DFT results

r2SCAN meta-GGA gives Sr3Pt7B2 (R-3m) an ε_2 at 0.5 eV excluding the intraband (Drude) term of 45, an ε_2 at 0.75 eV excluding the intraband (Drude) term of 40, an ε_2 at 1 eV excluding the intraband (Drude) term of 47, an ε_2 at 1.25 eV excluding the intraband (Drude) term of 43, an ε_2 at 1.5 eV excluding the intraband (Drude) term of 31 and an ε_2 at 2 eV excluding the intraband (Drude) term of 15.
r2SCAN+rVV10 predicts that Ba6AsP2 (C2/m) has a calculated band gap of 0.00 eV.
r2SCAN+rVV10 gives InK₂CsCl₆ (R3) a formation energy of -1.97 eV atom⁻¹.
r2SCAN+rVV10 predicts that CaBaTe₂ (Pmmn) has an elastic stiffness C44 of 14.1 GPa, an elastic stiffness C55 of 36.7 GPa and an elastic stiffness C66 of 14.0 GPa.
r2SCAN+U gives LiMn3F7 (Cmcm) a max. atomic-sphere spin moment m_s of 4.34 μ_B and an altermagnetic stabilisation energy, min E_other − min E_AM of -2.4 meV per magnetic atom.
r2SCAN meta-GGA predicts that Zn₂Rh₃Cr (Cmmm) has a max. atomic-sphere spin moment m_s of 2.52 μ_B.
r2SCAN meta-GGA predicts that Zr₂Y₂O₅S₂ (I4/mmm) has a B/G of 2.59, a longitudinal wave velocity of 6.77 km s⁻¹, a transverse wave speed c_T of 3.42 km s⁻¹, an average elastic wave velocity v_m of 3.83 km s⁻¹, a Debye temperature of 447 K and an amorphous limit of the lattice thermal conductivity of 1.2 W/(m K).
r2SCAN meta-GGA gives HfNbGaC (P-3m1) a size of the Nb NMR quadrupolar coupling C_Q of 3.23 MHz, a highest zero-field quadrupole resonance frequency of the Nb nuclei of 0.539 MHz, a main component V_zz of the EFG tensor at Ga of -15.2 ×10²¹ V/m², a quadrupole asymmetry parameter for gallium of 0.00, a size of the Ga NMR quadrupolar coupling C_Q of 63.0 MHz and a highest zero-field quadrupole resonance frequency of the Ga nuclei of 31.5 MHz.
r2SCAN meta-GGA predicts that Ta₅Si₃B (P6₃/mcm) has a R at λ = 450 nm of 48 %, a R at λ = 550 nm of 54 %, a R at λ = 633 nm of 55 % and a R at λ = 650 nm of 55 %.
r2SCAN+rVV10 predicts that K4La3ScS8 (R-3m) has a main component V_zz of the EFG tensor at La of 7.59 ×10²¹ V/m², a quadrupole asymmetry parameter for lanthanum of 0.36, a size of the La NMR quadrupolar coupling C_Q of 37.8 MHz, a highest zero-field quadrupole resonance frequency of the La nuclei of 7.99 MHz, a main component V_zz of the EFG tensor at Sc of 0.43 ×10²¹ V/m² and a quadrupole asymmetry parameter for scandium of 0.00.
r2SCAN+rVV10 gives gamma-PdCl2 (P21/c) a Bader volume averaged over Pd sites of 17.7 Å^3 and a Bader volume averaged over Cl sites of 23.6 Å^3.
r2SCAN meta-GGA gives Sn₂Rh₈Ti (Immm) a calculated band gap of 0.00 eV.
r2SCAN meta-GGA predicts that Rb2PaF6 (P42/mnm) has a Pa magnetic moment of 0.79 μ_B.
r2SCAN meta-GGA predicts that AlInAu₆Ba₂ (C2/m) has a Ba 5d partial density of states at the Fermi level per eV per Ba atom of 0.46, an Au 5d partial density of states at the Fermi level per eV per Au atom of 0.061, an In 5s partial density of states at the Fermi level per eV per In atom of 0.055, an In 5p partial density of states at the Fermi level per eV per In atom of 0.61 and an Al 3p partial density of states at the Fermi level per eV per Al atom of 0.53.
r2SCAN+rVV10 gives C₁₂H₁₃BrO₂ (C2) a pressure derivative of the band gap of -89.8 meV/GPa, a calculated hydrostatic deformation potential of the gap (dE_g/dlnV) of 1.10 eV, a calculated direct-gap volume deformation potential a_V of 1.08 eV and a modulus of hydrostatic compression of 12.3 GPa.
r2SCAN meta-GGA gives Nb14PdPt (Cmmm) an ε_2 at 3 eV excluding the intraband (Drude) term of 18 and an ε_2 at 5 eV excluding the intraband (Drude) term of 16.